DFT results

Crystal & Space group & Case & Functional & Remark & Result \\
\hline
FrPtF$_6$ & R-3m & +2% biaxial strain in the (0001) plane, other dimensions held & PET-MAD-S 1.6 (machine-learned potential) & doubtful: it relaxed to a cell whose proportions differ from the given one's by over 8% & lowest optical phonon at the zone centre (negative if imaginary) 55.97 cm⁻¹ \\
LaAg$_2$Al$_3$ & P6/mmm & - & MACE-MPA-0 (machine-learned potential) & without LO-TO splitting & top optical phonon 320 cm-1 \\
HfTaGe & Fmmm & - & MACE-MPA-0 (machine-learned potential) & - & lowest optical phonon at the zone centre (negative if imaginary) 64.07 cm⁻¹ \\
TaRu3Ge2 & P4/mmm & +1.6% uniaxial strain along [001], other dimensions held & PBEsol & - & mean distance to the nearest neighbour 2.614 Å; shortest distance from Ge to its first shell of neighbours 2.573 Å; longest distance from Ge to its first shell of neighbours 2.620 Å \\
LiGeN & P6$_3$mc & - & HSE06 & - & volume 12 Å³/atom \\
TiPdTe$_4$ & P-3m1 & on the lattice of PtPdTe4 & PBEsol & doubtful: the average over energy may be far from the value at the Fermi level itself, and can even change the other way & density of states within about 0.2 eV of the Fermi level 0.625 states/eV per atom \\
Ge7Si5C2 & R3m & - & optB88-vdW & doubtful: it includes the strain energy of another functional's geometry & energy of formation 0.4 eV/atom \\
Ga$_3$AlN$_3$As & P3m1 & +3.6% shear strain between [1-100] and [11-20] & HSE06 & - & theoretical band gap 0.0 eV \\
SrCaBi$_4$O$_8$ & Cm & +2.4% biaxial strain in the (100) plane & HISS & - & theoretical smallest direct gap 4.320 eV \\
Au$_2$SnSb & R3m & - & HSE06 & - & density of states within about 0.2 eV of the Fermi level 0.427 states/eV per atom; mean Fermi velocity 9.989 10⁵ m/s \\
RuB & P-6m2 & -2% biaxial strain in the (10-10) plane & HSE06 & - & volume 10 Å³/atom \\
TiTaHfAl$_5$ & P4/mmm & - & PBEsol & - & lowest optical phonon at the zone centre (negative if imaginary) 117.4 cm⁻¹; resistivity from phonons at 300 K (in the basal plane) 15.35 μΩ cm; resistivity from phonons at 300 K (along c) 27.71 μΩ cm; electron-phonon coupling constant λ 0.190; electrons' mean free path at 300 K 11.32 nm \\